| Formula | Space group | Case | experimental value | Method | Remark | Result |
|---|---|---|---|---|---|---|
| Ti$_{2}$RuSi | I4/mcm | - | - | r2SCAN | - | formation energy -0.57 eV atom⁻¹ |
| hexagonal nickel(II) sulfide | - | - | density = 5.5 g/cm³ (NiAs type); NiS (phase not stated): cohesive energy = 797 kJ/mol (heats of formation) | r2SCAN+rVV10 | - | crystal density 5.43 g cm⁻³; E$_{coh}$ 4.50 eV atom⁻¹ |
| LuCoC | P21/c | (210) surface, no spin | - | PBEsol | - | surface formation energy 1.68 J/m^2 |
| Ti$_{2}$GaGe$_{2}$ | P4/mbm | - | - | r2SCAN | - | crystal density 6.40 g cm⁻³; E$_{coh}$ 4.31 eV atom⁻¹; DOS(E$_{F}$) 0.551 per eV per atom |
| CuHgO$_{2}$ | P2$_{1}$/c | element: Cu | - | PBEsol+U+V | - | average linear-response Hubbard U 9.47 eV; average metal–ligand intersite Hubbard V from linear response 1.11 eV; d character of the VBM (PBEsol+U+V) 10 % |
| KMn$_{2}$AsTe | I4mm | - | - | r2SCAN+rVV10 | - | mean atomic volume 25.9 Å³ per atom |
| Ca$_{3}$TiOS$_{4}$ | P$\bar{1}$ | - | - | r2SCAN | - | formation energy -2.38 eV atom⁻¹ |
| LaMgNiN$_{3}$ | P2$_{1}$/m | - | - | r2SCAN | the magnetic order is undecided | magnetization M 0.17 μB per atom |